Calculated properties

We ran DFT-r2SCAN on C4 Ni1 Sc3(114) surface [Immm] (spin-unpolarized) and found that its surface energy is 2.0 J/m². When the (103) surface of SrMn2SiAs [I4mm] is calculated with DFT-r2SCAN, the surface energy is 0.8 J/m².